Relaxed structures from a DFT study of an extra O atom in amorphous Mo36Si18N46

They can include metastable forms, forms that only their symmetry keeps from distorting, and reference structures, such as a clean host or a free molecule. Many lattices were held, and may come from another functional. Learned potentials proposed many of the starting structures, and made any amorphous part.

A cell of the glass after its guest was taken out (40 Mo, 52 N and 20 Si atoms), relaxed in r2SCAN:
112
Lattice="10.7967 0.0838 -0.0109 0.0836 11.0719 -0.052 -0.0108 -0.0538 10.8262" pbc="T T T"
N 4.544 9.377 0.019
Si 4.669 2.314 0.069
N 6.405 2.908 0.203
Si 9.016 5.509 0.163
Mo 7.305 8.217 0.325
Mo 3.449 0.048 0.397
Si 9.572 10.798 0.368
N 9.254 3.834 0.469
Mo 3.177 7.87 0.546
N 1.095 7.461 0.569
N 8.583 1.211 0.68
Mo 1.843 2.849 0.871
N 3.828 3.458 1.122
N 1.254 4.792 1.116
N 8.586 9.604 1.113
Mo 5.715 6.245 1.235
N 8.115 6.475 1.336
N 10.869 10.704 1.449
Si 9.35 2.55 1.532
N 3.644 6.137 1.697
Mo 5.374 8.941 1.821
Mo 7.05 10.903 1.809
N 2.571 1.199 1.929
Si 6.549 3.127 1.982
Mo 0.537 8.658 2.235
N 0.082 2.157 2.259
Si 1.007 0.583 2.421
N 6.089 1.547 2.531
Mo 1.568 6.273 2.509
Si 2.883 9.377 2.526
N 5.883 4.584 2.573
N 8.171 3.002 2.699
N 10.408 6.983 2.946
Mo 4.349 0.544 3.047
Si 8.665 6.827 2.97
Mo 0.913 3.961 3.138
Mo 3.865 4.346 3.074
Mo 9.411 10.162 3.109
Mo 4.134 6.922 3.619
N 6.086 10.017 3.655
N 8.318 8.358 3.752
Mo 7.546 1.2 4.038
N 4.203 2.426 4.066
Si 8.364 4.06 4.07
N 8.017 5.683 4.056
N 2.385 5.429 4.283
Mo 10.246 1.578 4.413
Mo 1.464 10.327 4.438
Mo 10.397 8.296 4.634
Mo 4.202 9.462 4.562
N 9.989 3.835 4.67
Si 6.933 8.841 4.694
Mo 2.395 3.235 4.827
Mo 6.003 5.342 4.778
N 5.635 7.607 4.929
N 1.717 1.316 4.994
N 7.084 3.274 5.012
Mo 1.958 7.453 5.108
Si 5.339 3.002 5.267
Mo 9.081 10.643 5.897
N 7.463 0.915 6.02
N 10.684 6.48 5.975
N 2.639 9.099 6.035
Mo 3.412 0.776 6.079
Si 10.541 4.771 6.104
Mo 8.832 2.331 6.243
N 7.309 9.338 6.309
N 4.833 10.317 6.253
N 9.882 8.953 6.516
Mo 0.605 0.949 6.637
N 1.242 4.043 6.65
Si 2.754 4.888 6.597
Mo 4.93 6.81 6.737
N 5.009 2.095 6.79
N 2.728 6.575 6.923
Mo 0.9 9.603 6.947
N 6.446 5.396 7
N 9.267 4.314 7.235
Mo 5.95 0.298 7.336
Si 10.037 7.448 7.271
Mo 4.864 4.132 7.504
Si 7.058 8.191 7.58
N 2.165 1.721 7.737
N 8.437 7.078 7.688
Si 8.038 5.437 7.779
Mo 3.66 9.623 7.794
N 9.891 1.717 8.055
Si 9.007 0.187 8.374
N 0.493 7.751 8.392
Si 1.987 6.894 8.453
Mo 3.928 1.214 8.656
Mo 2.179 3.431 8.817
N 4.554 5.718 8.95
N 7.43 0.669 9.061
Mo 9.638 3.379 9.234
N 2.952 8.091 9.222
N 6.881 8.881 9.217
Mo 0.93 0.917 9.281
N 2.762 10.791 9.306
N 4.29 3.247 9.377
N 1.724 5.488 9.437
N 8.225 5 9.468
Mo 5.059 7.756 9.48
Mo 1.267 9.465 9.531
N 10.131 10.613 9.6
Mo 6.135 4.628 9.698
Mo 5.866 10.572 9.757
Si 7.749 2 10.146
N 0.607 2.879 10.06
N 6.465 6.549 10.234
Mo 3.542 5.048 10.677
Si 0.562 5.854 10.746

A cell of the glass after its guest was taken out (40 Mo, 52 N and 20 Si atoms), relaxed in r2SCAN:
112
Lattice="10.7967 0.0838 -0.0109 0.0836 11.0719 -0.052 -0.0108 -0.0538 10.8262" pbc="T T T"
Si 8.629 5.391 0.024
N 4.512 9.405 0.007
Si 4.633 2.217 0.157
N 6.349 2.843 0.223
Mo 7.283 8.316 0.335
Mo 3.406 0.063 0.434
N 8.924 3.704 0.4
Si 9.582 10.77 0.386
N 1.128 7.396 0.631
Mo 3.175 7.876 0.588
N 8.585 1.163 0.707
Mo 1.806 2.862 0.943
N 3.758 3.425 1.145
N 1.176 4.781 1.193
Mo 5.755 6.321 1.192
N 8.001 6.468 1.247
N 8.645 9.555 1.185
N 0.085 10.593 1.475
Si 9.299 2.522 1.551
N 3.655 6.126 1.687
Mo 5.377 9.036 1.775
Mo 7.076 10.908 1.806
N 2.54 1.176 1.986
Si 6.522 3.126 2.005
N 0.041 2.181 2.251
Mo 0.516 8.612 2.269
Si 0.956 0.6 2.447
N 6.084 1.539 2.546
N 5.821 4.571 2.555
Mo 1.69 6.329 2.562
Si 2.847 9.292 2.617
N 8.147 2.987 2.725
Si 8.645 6.809 2.903
Mo 4.364 0.542 3.028
N 10.388 6.947 2.952
Mo 3.79 4.332 3.128
Mo 9.401 10.16 3.132
Mo 0.871 4.036 3.164
Mo 4.264 7.079 3.458
N 8.301 8.349 3.711
N 6.135 10.127 3.694
N 7.987 5.671 3.978
Mo 7.505 1.167 4.075
N 4.203 2.397 4.099
Si 8.355 4.057 4.082
N 2.246 5.272 4.412
Mo 10.194 1.617 4.462
Mo 1.384 10.336 4.454
Mo 4.231 9.494 4.577
N 9.995 3.88 4.669
Mo 5.975 5.379 4.665
Mo 10.309 8.277 4.673
Si 6.962 8.893 4.682
Mo 2.402 3.142 4.874
N 5.676 7.676 4.877
N 1.708 1.266 5.021
N 7.072 3.254 5.019
Mo 1.868 7.498 5.056
Si 5.334 2.99 5.297
Mo 9.055 10.639 5.946
N 10.64 6.5 6.013
N 2.603 9.154 5.97
Mo 3.397 0.753 6.138
N 7.417 0.898 6.066
Si 10.498 4.792 6.136
Mo 8.772 2.331 6.278
N 7.317 9.338 6.32
N 4.84 10.319 6.297
Si 2.662 5.03 6.38
Mo 4.903 6.87 6.63
N 9.853 8.948 6.578
Mo 0.545 0.958 6.65
N 1.216 4.099 6.701
N 6.423 5.426 6.746
N 4.966 2.116 6.848
N 2.691 6.679 6.867
Mo 0.88 9.602 6.947
N 9.193 4.348 7.232
Si 9.996 7.436 7.346
Mo 5.918 0.319 7.401
Mo 4.739 4.239 7.37
Si 7.008 8.157 7.539
N 2.101 1.737 7.736
Si 7.887 5.426 7.712
N 8.38 7.054 7.71
Mo 3.642 9.623 7.808
N 9.902 1.773 8.086
Si 8.993 0.259 8.404
Si 2.009 6.936 8.425
N 0.507 7.78 8.398
N 4.746 5.942 8.592
Mo 3.831 1.281 8.727
Mo 2.137 3.471 8.777
N 7.428 0.75 9.101
Mo 9.695 3.534 9.238
N 2.949 8.122 9.239
N 6.756 8.721 9.244
Mo 0.934 0.987 9.306
N 4.166 3.359 9.313
N 2.744 10.804 9.319
N 7.719 4.925 9.369
N 1.916 5.531 9.433
Mo 4.971 7.622 9.488
Mo 1.243 9.507 9.502
N 10.12 10.636 9.609
Mo 5.866 10.538 9.771
Mo 5.786 4.528 9.88
N 10.044 5.631 10.017
N 0.576 2.898 10.136
Si 7.819 2.075 10.23
Mo 3.583 5.072 10.718
Si 0.733 5.809 10.708

A cell of the glass after its guest was taken out (40 Mo, 52 N and 20 Si atoms), relaxed in r2SCAN:
112
Lattice="10.7967 0.0838 -0.0109 0.0836 11.0719 -0.052 -0.0108 -0.0538 10.8262" pbc="T T T"
Si 8.61 5.455 -0.019
N 4.956 9.109 0.139
N 6.363 2.866 0.217
Si 4.769 1.997 0.341
N 8.93 3.779 0.406
Mo 7.009 8.351 0.36
Si 9.507 10.774 0.353
N 1.169 7.365 0.643
N 8.586 1.207 0.662
Mo 3.306 7.785 0.664
Mo 3.826 10.798 0.692
Mo 1.805 2.825 0.862
N 3.812 3.295 1.136
N 8.506 9.61 1.127
N 1.163 4.742 1.162
N 7.963 6.548 1.178
Mo 5.657 6.297 1.27
N 10.857 10.658 1.378
Si 9.314 2.554 1.5
N 2.484 1.102 1.841
N 3.579 6.052 1.759
Mo 6.965 10.901 1.805
Si 6.56 3.131 1.98
Mo 5.309 8.944 2.138
N 0.048 2.171 2.212
Mo 0.543 8.644 2.245
Si 0.941 0.554 2.393
N 5.852 4.566 2.534
N 6.06 1.571 2.56
Mo 1.524 6.22 2.57
N 8.172 2.974 2.701
Si 2.845 9.23 2.727
Si 8.624 6.856 2.824
N 10.368 6.998 2.905
Mo 4.296 0.525 3.053
Mo 3.826 4.303 3.056
Mo 9.404 10.145 3.068
Mo 0.906 3.911 3.178
Mo 4.1 6.93 3.615
N 8.292 8.374 3.644
N 6.105 10.15 3.76
N 8.009 5.695 3.902
Mo 7.535 1.177 4.029
N 4.181 2.428 3.989
Si 8.377 4.086 4.022
Mo 10.225 1.603 4.404
N 2.381 5.431 4.398
Mo 1.35 10.409 4.487
Mo 6.005 5.373 4.638
Mo 10.313 8.307 4.646
N 9.977 3.87 4.666
Si 6.972 8.879 4.65
Mo 4.187 9.508 4.736
N 5.7 7.649 4.799
Mo 2.405 3.172 4.853
N 7.104 3.29 4.958
N 1.744 1.294 5.123
Si 5.367 2.992 5.14
Mo 1.892 7.594 5.101
Mo 9.095 10.66 5.907
N 7.441 0.908 6.03
N 10.662 6.516 5.992
Si 10.496 4.81 6.112
N 2.571 9.268 6.102
Mo 8.785 2.366 6.224
N 7.374 9.306 6.245
Mo 3.454 0.848 6.328
Si 2.655 5.096 6.321
N 4.844 10.382 6.437
N 1.225 4.105 6.643
Mo 4.928 6.875 6.579
N 9.896 8.969 6.57
Mo 0.518 1.071 6.715
N 5.038 2.229 6.682
N 6.458 5.424 6.696
N 2.699 6.727 6.871
Mo 0.867 9.678 7.044
Mo 4.732 4.262 7.239
N 9.2 4.372 7.222
Si 10.033 7.445 7.334
Mo 5.923 0.49 7.415
Si 7.062 8.177 7.488
Si 7.889 5.443 7.705
N 8.415 7.06 7.69
N 2.233 1.667 7.777
Mo 3.662 9.734 7.996
N 9.75 1.813 8.055
Si 8.938 0.244 8.362
N 0.556 7.78 8.395
N 4.768 5.944 8.467
Si 2.076 6.949 8.456
Mo 2.071 3.437 8.756
N 7.392 0.783 9.077
Mo 3.692 1.161 9.126
N 4.077 3.398 9.1
N 6.803 8.797 9.141
Mo 0.806 0.96 9.204
Mo 9.657 3.578 9.228
N 3.01 8.14 9.304
N 7.68 4.946 9.367
N 1.963 5.523 9.435
Mo 5.028 7.589 9.405
Mo 1.193 9.445 9.585
N 10.044 10.606 9.574
Mo 5.914 10.542 9.725
N 2.567 10.83 9.74
Mo 5.673 4.476 9.757
N 10.051 5.662 9.983
N 0.521 2.877 10.098
Si 7.801 2.112 10.204
Si 0.752 5.803 10.684
Mo 3.595 4.928 10.761

A cell of the glass after its guest was taken out (40 Mo, 52 N and 20 Si atoms), relaxed in r2SCAN:
112
Lattice="10.7967 0.0838 -0.0109 0.0836 11.0719 -0.052 -0.0108 -0.0538 10.8262" pbc="T T T"
Si 4.701 2.318 0.05
N 4.647 9.246 0.03
N 6.407 2.904 0.201
Si 9.039 5.539 0.151
Mo 7.304 8.211 0.32
Si 9.553 10.803 0.348
N 9.222 3.853 0.443
N 8.579 1.223 0.649
N 1.128 7.455 0.599
Mo 3.236 7.811 0.577
Mo 3.826 10.965 0.615
Mo 1.823 2.861 0.857
N 3.827 3.42 1.104
N 1.222 4.781 1.145
N 8.578 9.607 1.111
Mo 5.724 6.204 1.234
N 8.139 6.493 1.329
N 0.088 10.609 1.403
Si 9.345 2.564 1.496
N 3.653 6.081 1.683
N 2.522 1.183 1.843
Mo 7.022 10.882 1.782
Mo 5.409 8.877 1.887
Si 6.555 3.11 1.98
N 0.07 2.167 2.232
Mo 0.564 8.671 2.261
Si 0.992 0.582 2.392
N 6.111 1.534 2.544
Mo 1.587 6.274 2.523
N 5.884 4.561 2.57
Si 2.915 9.299 2.591
N 8.18 3.013 2.673
Mo 4.359 0.503 3.028
Si 8.679 6.85 2.962
N 10.421 7.001 2.95
Mo 0.922 3.96 3.142
Mo 3.863 4.334 3.062
Mo 9.416 10.159 3.075
Mo 4.134 6.928 3.608
N 8.314 8.378 3.745
N 6.075 10.039 3.682
Mo 7.583 1.205 4.032
N 4.215 2.416 4.03
Si 8.386 4.084 4.032
N 8.024 5.703 4.037
N 2.381 5.419 4.3
Mo 10.205 1.596 4.373
Mo 1.475 10.381 4.449
N 10.018 3.87 4.62
Mo 10.401 8.317 4.638
Mo 4.196 9.434 4.628
Si 6.931 8.855 4.693
Mo 2.44 3.232 4.839
Mo 6.017 5.345 4.768
N 5.651 7.598 4.935
N 1.764 1.328 5.018
N 7.115 3.299 4.984
Mo 1.936 7.465 5.12
Si 5.373 2.996 5.206
Mo 9.083 10.65 5.875
N 7.448 0.914 6.013
N 10.706 6.491 5.966
Si 10.538 4.779 6.084
N 2.615 9.119 6.063
Mo 3.414 0.826 6.22
Mo 8.795 2.35 6.217
N 7.297 9.366 6.306
N 4.792 10.359 6.31
N 9.898 8.983 6.526
Mo 0.562 1.027 6.617
Si 2.735 4.899 6.595
N 5.065 2.162 6.729
N 1.227 4.029 6.651
Mo 4.916 6.817 6.739
N 2.722 6.583 6.933
N 6.44 5.404 6.961
Mo 0.904 9.659 6.969
N 9.244 4.323 7.19
Si 10.048 7.462 7.252
Mo 5.916 0.349 7.356
Mo 4.855 4.133 7.46
N 8.438 7.091 7.617
Si 7.068 8.203 7.559
N 2.231 1.702 7.726
Si 8.035 5.455 7.739
Mo 3.649 9.623 7.872
N 9.794 1.756 8.011
Si 8.961 0.196 8.34
N 0.494 7.741 8.393
Si 1.992 6.895 8.469
Mo 2.157 3.424 8.829
Mo 3.715 1.064 8.938
N 4.592 5.687 8.93
N 7.398 0.686 9.04
Mo 0.812 0.934 9.145
Mo 9.59 3.398 9.22
N 2.944 8.102 9.245
N 6.913 8.858 9.204
N 4.251 3.233 9.34
N 8.275 5.082 9.438
Mo 5.075 7.709 9.428
N 1.736 5.488 9.453
Mo 1.201 9.448 9.524
N 10.067 10.605 9.564
Mo 6.2 4.619 9.698
Mo 5.898 10.539 9.725
N 2.58 10.844 9.663
N 0.58 2.883 10.046
Si 7.735 2.015 10.124
N 6.476 6.534 10.243
Mo 3.568 4.996 10.642
Si 0.579 5.861 10.767

A cell of the glass (40 Mo, 52 N and 20 Si atoms), relaxed in r2SCAN:
112
Lattice="11.0876 -0.2225 -0.0618 -0.2191 10.5931 -0.0391 -0.0623 -0.0384 10.9456" pbc="T T T"
N 6.495 9.618 0.109
N 1.031 9.595 0.18
N 7.929 1.697 0.289
Mo 6.075 7.692 0.439
Mo 10.075 8.502 0.378
Mo 10.404 4.681 0.608
N 3.667 4.787 0.643
Si 2.575 8.853 0.57
Mo 2.093 3.266 0.797
N 2.385 7.152 0.938
Mo 4.77 3.057 1.197
N 9.829 6.595 1.167
N 4.993 1.005 1.334
Mo 7.803 6.187 1.272
N 9.747 10.313 1.256
Mo 0.005 1.717 1.849
Si 8.064 2.521 1.816
N 0.4 3.735 1.865
N 8.501 4.237 1.936
Mo 4.137 6.047 2.071
N 2.892 9.692 2.096
N 5.142 8.022 2.312
Mo 3.12 1.346 2.373
Mo 0.739 9.784 2.44
Si 1.464 7.249 2.49
N 9.411 1.991 2.83
Mo 9.539 7.931 2.815
Si 6.702 7.593 2.999
Mo 6.051 1.81 3.084
Mo 9.719 5.418 3.142
Mo 6.605 4.5 3.2
Si 3.845 8.731 3.203
N 0.684 5.922 3.307
Mo 9.253 -0.026 3.364
N 7.818 8.922 3.371
N 2.914 7.265 3.557
Mo 1.161 3.873 3.712
N 4.824 5.384 3.757
Mo 4.121 3.521 3.902
N 2.502 2.328 4.209
N 7.367 2.874 4.322
N 1.561 9.654 4.284
Mo 1.001 0.997 4.431
Si 9.192 2.692 4.496
Si 4.705 0.607 4.637
N 6.507 7.188 4.7
N 4.378 9.461 4.654
N 9.819 6.978 4.788
Si 7.245 0.642 5.024
N 10.969 2.609 4.982
N 9.303 4.406 4.983
Mo -0.065 8.928 5.112
Si 2.648 6.621 5.186
N 8.895 1.105 5.291
Mo 0.041 5.637 5.33
Mo 8.252 8.429 5.372
N 2.088 4.995 5.466
Mo 8.006 5.851 5.484
Mo 5.497 5.58 5.634
Si 10.205 0.216 5.94
Mo 5.979 2.628 5.901
N 1.279 7.427 5.912
Mo 2.669 9.822 5.949
N 6.899 9.86 6.038
Mo 3.243 1.901 6.093
N 4.013 6.988 6.139
Mo 5.6 8.245 6.319
N 6.874 4.413 6.635
Si 10.864 2.834 6.742
N 9.602 9.293 6.679
N 7.477 7.438 7.026
Mo 1.274 0.582 7.327
N 1.392 2.692 7.333
N 10.69 4.5 7.423
N 4.414 9.657 7.425
Mo 6.175 0.431 7.474
N 4.162 2.848 7.625
Mo 8.495 3.751 7.643
Si 1.418 7.649 7.609
Mo 2.636 4.394 7.667
N 1.99 9.236 7.869
Mo 5.472 4.31 8.169
Mo 4.513 6.552 8.156
N -0.185 7.586 8.219
N 2.443 6.455 8.29
Si 10.006 8.829 8.304
Mo 9.488 1.153 8.429
Si 10.382 5.794 8.56
Si 7.686 7.203 8.705
N 7.681 0.43 8.788
N 8.662 5.697 8.807
Si 3.352 9.903 8.785
N 10.814 10.288 8.828
N 2.602 0.779 9.199
Si 3.854 2.145 9.282
Mo 0.669 3.628 9.281
N 5.153 0.848 9.412
Mo 6.919 2.292 9.425
N 6.127 6.946 9.431
N 8.741 8.432 9.405
N 2.631 3.429 9.639
N 0.24 5.56 9.97
Si 1.124 0.375 10.133
N 5.156 3.184 10.062
Si 8.149 4.556 10.119
Mo 2.375 5.423 10.107
Mo 9.571 2.307 10.269
N 3.736 9.311 10.397
Mo 5.455 5.148 10.626
Mo 8.253 10.235 10.647
N 0.619 1.894 10.784
Si 5.217 -0.079 10.908

A cell of the glass with one added O atom (40 Mo, 52 N, 1 O and 20 Si atoms), relaxed in r2SCAN:
113
Lattice="11.0876 -0.2225 -0.0618 -0.2191 10.5931 -0.0391 -0.0623 -0.0384 10.9456" pbc="T T T"
Si 5.228 -0.056 0.007
N 1.007 9.594 0.191
N 6.455 9.636 0.178
N 7.906 1.659 0.305
Mo 6.03 7.564 0.435
Mo 10.067 8.485 0.391
Mo 10.379 4.689 0.648
Si 2.558 8.859 0.57
N 3.684 4.83 0.659
Mo 2.074 3.261 0.806
N 2.432 7.157 0.921
Mo 4.775 3.091 1.19
N 9.778 6.596 1.189
N 9.671 10.325 1.167
N 4.949 1.037 1.337
Mo 7.751 6.115 1.32
Mo -0.01 1.681 1.829
Si 8.054 2.467 1.832
N 0.363 3.696 1.855
N 8.438 4.193 1.994
Mo 4.366 6.164 1.959
N 2.875 9.703 2.095
N 5.183 8.188 2.321
Mo 3.097 1.35 2.368
Si 1.526 7.229 2.472
Mo 0.74 9.735 2.465
N 9.42 1.968 2.829
Mo 9.535 7.901 2.83
Si 6.713 7.7 2.983
Mo 6.041 1.799 3.098
Mo 9.731 5.377 3.163
N 0.701 5.913 3.249
Si 3.85 8.769 3.205
Mo 6.598 4.374 3.304
Mo 9.33 -0.041 3.355
N 7.861 8.968 3.365
N 2.955 7.279 3.537
Mo 1.153 3.85 3.656
N 4.898 5.447 3.685
Mo 3.987 3.652 3.755
N 2.513 2.287 4.19
N 1.574 9.624 4.306
Mo 1.003 0.949 4.398
N 7.396 2.794 4.402
Si 9.237 2.649 4.513
Si 4.693 0.62 4.65
N 6.575 7.218 4.673
N 4.377 9.477 4.67
N 9.819 6.943 4.764
Si 7.237 0.686 5.045
N -0.058 2.739 4.969
N 9.366 4.383 4.966
N 8.925 1.028 5.23
Si 2.712 6.626 5.151
Mo -0.032 8.878 5.152
N 2.232 4.972 5.339
Mo 0.145 5.673 5.293
Mo 8.298 8.426 5.35
Mo 8.054 5.837 5.494
Mo 5.533 5.639 5.571
Mo 5.888 2.679 5.837
Si 10.235 0.2 5.947
N 1.339 7.405 5.929
Mo 2.692 9.817 5.973
N 6.916 9.874 6.015
Mo 3.166 1.861 6.076
N 4.034 7.024 6.132
Mo 5.631 8.264 6.3
Si -0.038 3.442 6.574
N 6.782 4.45 6.607
N 9.638 9.259 6.664
O 9.55 2.739 7.004
N 7.521 7.419 6.998
Mo 1.27 0.542 7.332
N 1.233 2.651 7.403
N 4.466 9.643 7.427
Mo 6.206 0.442 7.511
N 0.164 4.948 7.53
N 3.994 2.878 7.598
Si 1.459 7.677 7.633
Mo 2.449 4.438 7.752
N 2.036 9.261 7.891
Mo 7.977 3.582 7.979
Mo 5.318 4.336 8.049
Mo 4.513 6.567 8.138
N -0.139 7.634 8.253
Si 10.005 8.834 8.314
Mo 9.417 1.193 8.386
N 2.475 6.506 8.352
Si 10.469 5.83 8.575
Si 7.731 7.155 8.674
N 7.708 0.303 8.841
N 8.74 5.651 8.782
Si 3.416 9.971 8.806
N 10.734 10.298 8.865
N 2.543 0.787 9.212
Si 3.769 2.152 9.259
N 5.022 0.761 9.381
Mo 0.634 3.672 9.385
N 6.17 6.941 9.394
N 8.744 8.396 9.405
Mo 6.81 2.165 9.51
N 2.595 3.451 9.655
N 5.076 3.136 10.031
Si 1.08 0.37 10.134
N 0.235 5.613 10.066
Si 8.199 4.599 10.206
Mo 2.37 5.449 10.168
Mo 9.565 2.239 10.275
N 3.72 9.304 10.413
Mo 5.485 5.123 10.495
Mo 8.149 10.141 10.649
N 0.582 1.904 10.767

A cell of the glass after its guest was taken out (40 Mo, 52 N and 20 Si atoms), relaxed in r2SCAN:
112
Lattice="11.0876 -0.2225 -0.0618 -0.2191 10.5931 -0.0391 -0.0623 -0.0384 10.9456" pbc="T T T"
Si 5.25 -0.038 -0.011
N 6.482 9.649 0.112
N 0.999 9.595 0.221
N 7.882 1.673 0.29
Mo 6.054 7.596 0.437
Mo 10.038 8.513 0.411
Mo 10.376 4.666 0.61
Si 2.558 8.867 0.585
N 3.653 4.834 0.672
Mo 2.065 3.258 0.822
N 2.415 7.163 0.931
Mo 4.76 3.101 1.192
N 9.795 6.582 1.185
N 9.619 10.347 1.163
N 4.952 1.046 1.328
Mo 7.766 6.135 1.315
Mo -0.024 1.675 1.848
Si 8.057 2.477 1.823
N 0.356 3.694 1.869
N 8.442 4.206 1.977
Mo 4.324 6.167 1.985
N 2.878 9.711 2.109
N 5.185 8.185 2.313
Mo 3.1 1.356 2.379
Si 1.516 7.228 2.486
Mo 0.746 9.74 2.508
N 9.416 1.991 2.848
Mo 9.541 7.899 2.837
Si 6.726 7.702 2.98
Mo 6.035 1.804 3.077
Mo 9.749 5.371 3.141
Si 3.856 8.772 3.208
Mo 6.572 4.391 3.266
N 0.713 5.893 3.262
Mo 9.339 -0.014 3.382
N 7.88 8.969 3.369
N 2.954 7.283 3.545
Mo 1.143 3.834 3.688
N 4.878 5.451 3.698
Mo 3.972 3.649 3.787
N 2.505 2.272 4.216
N 1.588 9.65 4.329
Mo 0.976 0.959 4.45
N 7.378 2.823 4.362
Si 9.214 2.692 4.514
Si 4.698 0.623 4.643
N 6.562 7.226 4.668
N 4.384 9.479 4.674
N 9.874 6.938 4.776
Si 7.232 0.683 5.016
N 10.979 2.604 5.027
N 9.321 4.404 5.004
Si 2.701 6.62 5.155
Mo -0.031 8.894 5.169
N 8.895 1.091 5.276
Mo 0.116 5.612 5.299
N 2.214 4.966 5.365
Mo 8.312 8.431 5.356
Mo 8.025 5.873 5.487
Mo 5.525 5.629 5.582
Mo 5.901 2.698 5.818
N 1.319 7.386 5.914
Si 10.213 0.248 5.964
Mo 2.704 9.814 5.986
N 6.91 9.873 5.984
Mo 3.201 1.865 6.091
N 4.029 7.016 6.136
Mo 5.623 8.263 6.297
N 6.814 4.45 6.609
N 9.638 9.297 6.673
Si 10.885 2.892 6.784
N 7.519 7.438 6.999
Mo 1.281 0.536 7.36
N 1.364 2.623 7.378
N 4.468 9.639 7.439
Mo 6.21 0.43 7.477
N 0.031 4.826 7.456
N 4.051 2.894 7.608
Si 1.448 7.66 7.618
Mo 2.481 4.408 7.713
Mo 8.17 3.574 7.805
N 2.039 9.242 7.899
Mo 5.393 4.324 8.107
Mo 4.509 6.546 8.137
N -0.163 7.591 8.209
Mo 9.474 1.267 8.345
N 2.455 6.473 8.322
Si 10.012 8.822 8.313
Si 10.444 5.774 8.527
N 7.724 0.376 8.746
Si 7.724 7.156 8.669
N 8.715 5.632 8.753
Si 3.42 9.965 8.819
N 10.769 10.277 8.866
N 2.559 0.781 9.233
Si 3.808 2.155 9.271
N 5.047 0.782 9.376
Mo 6.887 2.248 9.419
Mo 0.65 3.607 9.353
N 6.166 6.924 9.389
N 8.743 8.392 9.395
N 2.613 3.438 9.673
N 5.126 3.166 10.026
N 0.227 5.558 10.005
Si 8.129 4.587 10.143
Mo 2.361 5.432 10.142
Si 1.087 0.361 10.153
Mo 9.536 2.289 10.3
N 3.727 9.312 10.429
Mo 5.438 5.168 10.555
Mo 8.177 10.189 10.587
N 0.574 1.89 10.785

A cell of the glass after its guest was taken out (40 Mo, 52 N and 20 Si atoms), relaxed in r2SCAN:
112
Lattice="11.0876 -0.2225 -0.0618 -0.2191 10.5931 -0.0391 -0.0623 -0.0384 10.9456" pbc="T T T"
Si 5.253 -0.028 -0.023
N 6.469 9.64 0.116
N 1.005 9.601 0.212
N 7.897 1.692 0.259
Mo 6.053 7.618 0.45
Mo 10.035 8.526 0.409
Mo 10.391 4.679 0.604
Si 2.561 8.863 0.585
N 3.653 4.825 0.665
Mo 2.067 3.257 0.816
N 2.404 7.159 0.937
Mo 4.763 3.102 1.205
N 9.802 6.59 1.17
N 9.598 10.356 1.175
N 4.965 1.044 1.329
Mo 7.781 6.151 1.301
Mo -0.019 1.685 1.836
Si 8.06 2.494 1.802
N 0.365 3.707 1.875
N 8.462 4.219 1.955
Mo 4.272 6.122 2.028
N 2.888 9.705 2.108
N 5.169 8.128 2.322
Mo 3.104 1.357 2.381
Si 1.504 7.227 2.494
Mo 0.753 9.754 2.496
N 9.406 1.985 2.832
Mo 9.548 7.903 2.838
Si 6.717 7.653 2.991
Mo 6.042 1.813 3.077
Mo 9.752 5.383 3.132
Si 3.85 8.754 3.213
Mo 6.595 4.429 3.264
N 0.716 5.894 3.29
Mo 9.314 -0.027 3.372
N 7.86 8.941 3.368
N 2.945 7.266 3.557
Mo 1.159 3.834 3.702
N 4.858 5.418 3.734
Mo 4.042 3.589 3.853
N 2.515 2.281 4.221
N 1.587 9.642 4.322
Mo 0.992 0.967 4.447
N 7.379 2.824 4.351
Si 9.205 2.676 4.498
Si 4.71 0.613 4.639
N 6.542 7.203 4.684
N 4.381 9.466 4.674
N 9.863 6.953 4.786
Si 7.241 0.647 4.997
N 10.974 2.589 4.993
N 9.317 4.391 4.973
Mo -0.041 8.905 5.15
Si 2.674 6.607 5.176
N 8.894 1.088 5.284
Mo 0.072 5.612 5.319
N 2.142 4.967 5.443
Mo 8.289 8.429 5.362
Mo 8.038 5.856 5.466
Mo 5.527 5.589 5.62
Mo 5.953 2.662 5.865
N 1.302 7.397 5.922
Si 10.209 0.226 5.951
Mo 2.695 9.819 5.98
N 6.901 9.86 6.006
Mo 3.236 1.865 6.103
N 4.03 6.98 6.136
Mo 5.609 8.246 6.298
N 6.907 4.425 6.625
Si 10.858 2.839 6.748
N 9.622 9.294 6.68
N 7.501 7.438 7.003
Mo 1.275 0.571 7.349
Mo 6.163 0.44 7.447
N 1.362 2.678 7.367
N 10.722 4.514 7.434
N 4.433 9.637 7.435
N 4.109 2.864 7.629
Mo 8.516 3.764 7.637
Si 1.441 7.651 7.62
Mo 2.6 4.387 7.682
N 2.011 9.24 7.894
Mo 5.472 4.289 8.123
Mo 4.526 6.541 8.143
N -0.17 7.594 8.219
N 2.459 6.454 8.3
Si 10.014 8.831 8.309
Mo 9.48 1.169 8.411
Si 10.391 5.807 8.569
N 7.674 0.444 8.736
Si 7.692 7.204 8.682
N 8.671 5.704 8.809
Si 3.382 9.936 8.807
N 10.792 10.293 8.849
N 2.577 0.784 9.221
Si 3.829 2.151 9.288
Mo 0.657 3.637 9.302
N 5.099 0.821 9.393
Mo 6.894 2.295 9.389
N 6.141 6.961 9.408
N 8.735 8.435 9.391
N 2.617 3.434 9.662
N 0.238 5.577 9.987
N 5.142 3.172 10.059
Si 8.136 4.565 10.111
Mo 2.369 5.428 10.122
Si 1.106 0.374 10.153
Mo 9.541 2.313 10.256
N 3.722 9.321 10.419
Mo 5.442 5.165 10.565
Mo 8.168 10.205 10.603
N 0.592 1.899 10.781
